We ran HSE06 on Li on Al's site next to Ti on Al's site in wurtzite AlN in P63mc (charge 0, spin 1/2, about Cs symmetry, nucleus: Li with 4 N at 1.94 to 2.34 Å, part of the defect, 2.34 Å from the atom with the most spin) and found that its isotropic ⁷Li hyperfine coupling a is -7.33 MHz, its axial ⁷Li hyperfine coupling b (A∥ = a + 2b) is 2.80 MHz, its quadrupole coupling eQVzz/h of ⁷Li is -0.37 MHz, its field-gradient asymmetry η is 0.48, its net spin on the atom (in its Voronoi cell) is 0.024 electrons and its net s spin on the atom (in its PAW sphere) is -0.001 electrons.
When boron on the gallium sublattice at a threading edge dislocation with b = 1/3⟨11-20⟩ in gallium mononitride in P6₃mc (Burgers vector 1/3⟨11-20⟩, line along [0001], glide plane (1-100), core structure: 5/7 ring, one defect per 10.4 Å of line) is calculated with HSE06 on r2SCAN geometries (remark: the same calculation in r2SCAN missed its lab check in Si), the binding energy to the dislocation (positive if they attract, Fermi level 1.6 eV above the valence band) is 2.78 eV and the binding energy to the dislocation (positive if they attract, Fermi level 2.8 eV above the valence band) is 2.78 eV.
We ran DD-PBE0 on HSE06 geometries on Be on Si's site next to Mg on Si's site in 4H-SiC in P63mc (4H polytype, charge -1, spin 1/2, on the hexagonal site of Si and the hexagonal site of Si, about C1 symmetry, nucleus: C with 1 Be at 1.78 Å, 2 Si at 1.86 Å and 1 Mg at 2.19 Å, 3.6 Å from the atom with the most spin) (remark: may be spin-contaminated) and found that its isotropic ¹³C hyperfine coupling a is 4.47 MHz, its axial ¹³C hyperfine coupling b (A∥ = a + 2b) is 16.4 MHz and its net spin on the atom (in its Voronoi cell) is 0.173 electrons.
We ran HSE06 on a La substitutional on Hf (La_Hf) in ferroelectric orthorhombic hafnium dioxide (charge +2, spin 3/2, about C1 symmetry, nucleus: Hf with 7 O at 2.01 to 2.21 Å, 2.19 Å from the atom with the most spin) (remark: a lower, rearranged state exists; the ground state is unsure; the defect's images may have set the spin's place; the electron may be partly the host's own; the isotropic part lacks core polarization) and found that its principal ¹⁷⁷Hf hyperfine value (smallest in size) is -10.0 MHz, its principal ¹⁷⁷Hf hyperfine value (middle in size) is -10.3 MHz and its principal ¹⁷⁷Hf hyperfine value (largest in size) is -10.9 MHz.